DFT results

r2SCAN meta-GGA run on trigonal LaYAg₂Sn₂(0001) surface [P3m1], outermost layer half a plane of La, subsurface Ag finished: workfunction = 2.0 eV
r2SCAN+rVV10 run on orthorhombic Cu₂HgSnSe₄(100) surface [Pmn2₁], outermost layer HgSnSe₂, subsurface Cu₂Se₂ finished: workfunction = 5.2 eV
r2SCAN meta-GGA run on hexagonal Sc₃Ru₃GeP₂(0001) surface [P6̄2m], outermost layer Sc₃Ge, subsurface Ru₃P₂ finished: workfunction = 3.8 eV
r2SCAN meta-GGA run on rhombohedral SrSc₃(BO₃)₄(101̄1) surface [R32], outermost layer O, subsurface O and B finished: workfunction = 6.2 eV
r2SCAN meta-GGA run on rhombohedral Mg₂B(011̄2) surface [R3m], outermost layer 2 Mg, subsurface Mg finished: workfunction = 3.5 eV
r2SCAN meta-GGA run on Sc4Ni2IrCu [R-3m], (10-11) surface, ending in half a plane of Cu over Sc finished: workfunction = 3.3 eV
r2SCAN meta-GGA run on Mg3Mo2Al18 [Fd-3m], (100) surface, ending in 4 Al over Al finished: workfunction = 4.3 eV
r2SCAN meta-GGA run on tetragonal LaCu₂Ge₂(001) surface [I4/mmm], outermost layer half a plane of La, subsurface Ge finished: workfunction = 2.6 eV
r2SCAN meta-GGA run on tetragonal Cu₂InO₄(211) surface [I4₁/a], outermost layer O, subsurface O and InO finished: workfunction = 5.6 eV
r2SCAN meta-GGA run on trigonal Ti₃O(0001) surface [P312], outermost layer half a plane of O, subsurface 3 Ti finished: workfunction = 4.0 eV
r2SCAN meta-GGA run on D019 Mg₃Sn(101̄1) surface, outermost layer 2 Mg, subsurface MgSn finished: workfunction = 3.6 eV
r2SCAN meta-GGA run on monoclinic La₄RuAu₃(001) surface [Pm], outermost layer La, subsurface Au finished: workfunction = 2.2 eV
r2SCAN meta-GGA run on Cu12Sb3AsS16 [Amm2], (100) surface, ending in Cu2S2 over CuAsS2 finished: workfunction = 5.8 eV
r2SCAN meta-GGA run on ErMn2Si2 [I4/mmm], (101) surface, ending in half a plane of Er over Mn finished: workfunction = 3.4 eV
r2SCAN meta-GGA run on A15 Nb3Sn [Pm-3n], (100) surface, ending in Nb over Nb2Sn finished: workfunction = 3.6 eV
r2SCAN meta-GGA run on hexagonal Zr₅Ga₃(101̄1) surface [P6₃/mcm], outermost layer Ga, subsurface Zr finished: workfunction = 3.6 eV
r2SCAN meta-GGA run on tetragonal NdRh₂P₂(001) surface [P4/nmm], outermost layer P, subsurface 2 Rh finished: workfunction = 4.8 eV
r2SCAN meta-GGA run on tetragonal Mn₁₃Si₃(001) surface [P4mm], outermost layer Mn, subsurface 2 Si, Mn, 4 Mn and Mn finished: workfunction = 4.0 eV
r2SCAN meta-GGA run on hexagonal Mn₅Si₃(101̄1) surface, outermost layer half a plane of Mn, subsurface MnSi, MnSi, MnSi, 2 Mn and MnSi finished: workfunction = 4.1 eV
r2SCAN meta-GGA run on tetragonal CuMg₆ZnO₈(001) surface [P4/mmm], outermost layer Mg₂O₂, subsurface MgZnO₂ finished: workfunction = 3.2 eV
r2SCAN meta-GGA run on Th6Mn23-type Zr₆Fe₂₃(111) surface, outermost layer 3 Fe, subsurface Fe finished: workfunction = 3.9 eV
r2SCAN meta-GGA run on orthorhombic TiRu₇O₁₆(001) surface [Immm], outermost layer Ru₂O₄, subsurface Ru₂O₄ and Ru₂O₄ finished: workfunction = 4.4 eV
r2SCAN meta-GGA run on tetragonal YbMn₄Al₈(110) surface [I4/mmm], outermost layer half a plane of Mn, subsurface 2 Al finished: workfunction = 4.3 eV
r2SCAN meta-GGA run on hexagonal LaAuIn(112̄1) surface [P6̄2m], outermost layer AuIn, subsurface La finished: workfunction = 3.8 eV